| compound | case | functional | remark | result |
|---|---|---|---|---|
| clean silicon (001) surface with a 2×1 reconstruction | reaction H2O(g) → OH* + H* (dissociative adsorption) at neighbouring atoms of two dimers in one row (bare Si and bare Si), 2.36 nm² surface cell | HSE06-D3(BJ)//r2SCAN+rVV10 | not checked against measurements | adsorption energy before reaction (negative if bound) -0.89 eV |
| low-cristobalite SiO2(101) with 4.9 single silanol groups per square nanometre | reaction O-HfCl3* + MeOH → O-HfCl2(OMe)* + HCl (co-reactant's ligand exchange; following O-H* + HfCl4 → O-HfCl3* + HCl; the grafted Hf is bonded to one O and one OH of the surface), 1.63 nm² surface cell | rev-vdW-DF2//r2SCAN+rVV10 | not checked against measurements | adsorption energy before reaction (negative if bound) -1.08 eV; reaction energy (from the separated reactants to the separated products) 0.12 eV; reaction energy (from the separated reactants to the separated products, at the best site found) 0.00 eV; reaction energy (from the separated reactants to the adsorbed products, before desorption) -0.23 eV; desorption energy of the gaseous product 0.35 eV |